## Cu1 Li2 N2 Ni1 Sr1 (No. 119), (001) facet, spin polarisation off
PBEsol results
specific surface energy: 0.45 J/m2

## titanium nickel phosphide TiNi4P2 (No. 136), (221) facet
r2SCAN results
specific surface energy: 1.85 J/m2

## bismuth tin telluride Bi2Sn3Te3 (No. 221), (310) facet
r2SCAN+rVV10 results
specific surface energy: 0.45 J/m2

## technetium arsenide TcAs4 (No. 2), (-122) facet
r2SCAN results
remark: perhaps lowered by a distortion
specific surface energy: 0.78 J/m2

## As1 Cd1 K4 P1 (No. 107), (112) facet
r2SCAN results
specific surface energy: 0.29 J/m2

## half-Heusler TiIrAs, (111) facet
PBEsol results
remark: may be polar
specific surface energy: 1.82 J/m2

## ordered In0.125Ga0.875As (No. 216), (100) facet
r2SCAN results
specific surface energy: 0.89 J/m2

## ordered Sr0.8Ca0.2O (No. 87), (310) facet
r2SCAN results
specific surface energy: 0.64 J/m2

## Ni-Pd compound Ni2Pd3 (No. 139), (107) facet
r2SCAN results
specific surface energy: 1.76 J/m2

## FeRhAl2 (P4/mmm), (110) surface
r2SCAN results
specific surface energy: 2.12 J/m2

## As1 O4 Sc1 (No. 109), (110) facet
r2SCAN results
specific surface energy: 0.46 J/m2

## tetragonal Pt2MnGa, (213) facet
r2SCAN results
specific surface energy: 1.54 J/m2

## manganese iron technetium oxide MnFe2TcO6 (No. 146), (10-14) facet
r2SCAN+U results
remark: may be polar
specific surface energy: 1.28 J/m2

## Co2CrGe (Fm-3m), (111) surface
r2SCAN+rVV10 results
specific surface energy: 2.87 J/m2

## niobium vanadium carbide NbV5C3 (No. 12), (20-1) facet
r2SCAN results
specific surface energy: 2.98 J/m2

## Li-Pm-Tl-In compound Li4Pm2TlIn (No. 123), (112) facet
r2SCAN+rVV10 results
specific surface energy: 1.05 J/m2

## As1 F5 (No. 87), (130) facet
r2SCAN+rVV10 results
specific surface energy: 0.14 J/m2

## Ge3ReO8 (Pmn21), (031) surface
r2SCAN results
remark: may be polar
specific surface energy: 1.35 J/m2

## lithium manganese nitride Li3Mn4N4 (No. 121), (213) facet
r2SCAN results
specific surface energy: 0.67 J/m2

## cadmium beryllium selenide CdBeSe2 (No. 33), (010) facet
r2SCAN results
specific surface energy: 0.37 J/m2

## ordered Sn0.5Ge0.5S (No. 4), (100) facet
r2SCAN results
specific surface energy: 0.29 J/m2

## Cs2SrCdI6 (R3), (01-12) surface
r2SCAN+rVV10 results
specific surface energy: 0.13 J/m2

## monoclinic GeP, (20-1) facet
r2SCAN results
specific surface energy: 0.04 J/m2

## F11 H1 K4 O1 Si2 (No. 19), (111) facet
r2SCAN results
specific surface energy: 0.19 J/m2